{"formula": "SnHf₂SSe₅", "sg": "Cm, no. 8", "xc": "r2SCAN+rVV10+SOC", "remark": "doubtful: the gap is so narrow that the bands may be inverted", "direction-averaged hole mass m_h (harmonic mean) [m_0]": 0.265}
{"formula": "Ga₄Te₅Se", "sg": "P1, no. 1", "xc": "HSE06", "ΔH_f [eV per atom]": -0.47}
{"formula": "MgCdZnTe3", "case": "(010) film, about 9 Å thick (on the ordered crystal's own axes), with Se for the outermost Te", "xc": "r2SCAN", "IP [eV]": 5.86}
{"formula": "InAu₂Mg₃", "sg": "P4/mmm, no. 123", "xc": "HSE03+SOC", "remark": "doubtful", "DOS near E_F (about ±0.2 eV) [states/eV per atom]": 0.301}
{"formula": "InZnMoF₆", "sg": "P312, no. 149", "xc": "r2SCAN", "direction-averaged hole mass m_h (harmonic mean) [m_0]": 3.146, "max. atomic spin moment m_s [μ_B]": 1.994}
{"formula": "Ca4Cu", "sg": "P-1", "case": "neutral B interstitial, 30-atom cell, Cu-rich", "xc": "HSE06", "remark": "doubtful: it includes the strain energy of another functional's geometry", "formation energy E_f [eV]": 1.20}
{"formula": "FeCo4Ni8", "sg": "C2/m", "xc": "r2SCAN", "DOS near E_F (about ±0.4 eV) [states/eV per atom]": 0.885, "spin polarisation of the electronic states near the Fermi level [%]": -68.12, "max. atomic spin moment m_s [μ_B]": 3.024}
{"formula": "Bi₂AuRb₂Cs₃", "sg": "R3̄m, no. 166", "xc": "HSE06", "elastic stiffness c44 [GPa]": 3.26, "Voigt-Reuss-Hill Poisson ratio ν_VRH": 0.302, "longitudinal sound speed in the polycrystalline material [km/s]": 1.963, "transverse elastic wave velocity in the polycrystal [km/s]": 1.045, "Debye temperature Θ_D from the average sound velocity [K]": 96.87}
{"formula": "SrCa3Ge2O8", "sg": "Amm2", "xc": "PBEsol", "remark": "doubtful: it relaxed to a cell whose proportions differ from the given one's by over 8%", "direction-averaged hole mass m_h (harmonic mean) [m_0]": 1.248, "ΔE_mix vs. I4/mmm Ca₂GeO₄ and I4/mmm Sr₂GeO₄ [meV atom⁻¹]": 9.043}
{"formula": "Zn₃SrSb₃", "sg": "R3̄, no. 148", "xc": "r2SCAN+D3(BJ)", "remark": "doubtful", "DOS near E_F (about ±0.4 eV) [states/eV per atom]": 0.361}
{"formula": "CdIn4P4Se", "sg": "R3m", "xc": "PBEsol", "V/N [A^3/atom]": 25.9}
{"formula": "Ca4Ag16BiSb3", "sg": "P-43m", "xc": "PBEsol", "calculated E_g [eV]": 0.00}
{"formula": "GaScY₂N", "sg": "P4/mmm, no. 123", "case": "point defect v_Ga⁰, 30-atom supercell, elemental reference states", "xc": "r2SCAN+D3(BJ)", "formation energy E_f [eV]": 3.70}
{"formula": "PbRa₂TeO₆", "sg": "Fm3̄m, no. 225", "case": "point defect Bi_Pb, 1 in every 4 substituted", "xc": "r2SCAN+rVV10", "remark": "doubtful", "energy of substitution [eV]": 1.20}
{"formula": "Mg4IrZn", "sg": "I4/mcm", "xc": "r2SCAN", "a-axis length [Å]": 6.450, "cell length c [Å]": 11.00}
{"formula": "AlIn₂As₃", "sg": "P6₃mc, no. 186", "case": "point defect Sn_In (site 1 of 2), 1 in every 16 substituted", "xc": "r2SCAN", "remark": "doubtful", "energy of substitution [eV]": 1.21}
{"formula": "Zn₂CdSe₂Te", "sg": "P3m1, no. 156", "case": "(112̄0)-oriented surface, film thickness 4.2 Å", "xc": "HSE06", "conduction band minimum below the vacuum level [eV]": 3.14}
{"formula": "PtCe", "sg": "Cmcm, no. 63", "case": "(110)-oriented surface, film thickness 7.2 Å", "xc": "PET-OMat-S (machine-learned potential)", "specific surface energy [J/m2]": 0.68}
{"formula": "Ga₂Co", "sg": "P2₁/m, no. 11", "case": "point defect Cd_Ga (11-fold site), 1 in every 24 substituted", "xc": "PBEsol", "energy of substitution [eV]": 0.88}
{"formula": "Nb2W2Mo3", "sg": "C2/m", "case": "(100) surface, 5.0 Å film", "xc": "HSE06", "calculated E_g [eV]": 0.00}
{"formula": "Cs2UO4", "sg": "I4/mmm", "case": "Nb substituting for U, 1 in 5", "xc": "DD-r2SCANH", "remark": "doubtful: the run may have ended in a false, metastable or unconverged electronic or spin state", "calculated widest band gap in the vicinity of the Fermi level [eV]": 3.869, "calculated E_LUMO − E_HOMO [eV]": 0.000, "max. atomic spin moment m_s [μ_B]": 0.213}
{"formula": "WY₃O₇", "sg": "C222₁, no. 20", "case": "point defect S_O (site 2 of 5), 1 in every 28 substituted", "xc": "BEEF-vdW", "remark": "doubtful: it includes the strain energy of another functional's geometry", "energy of substitution [eV]": 4.28}
{"formula": "NiTiSi", "sg": "P6̄2m, no. 189", "case": "(101̄0)-oriented surface, film thickness 10.5 Å", "xc": "r2SCAN", "specific surface energy [J/m2]": 2.73}
{"formula": "SnInY₄C₂", "sg": "P6̄m2, no. 187", "case": "point defect Inᵢ⁰, 32-atom supercell, elemental reference states", "xc": "MACE-MPA-0 (machine-learned potential)", "formation energy E_f [eV]": 0.05}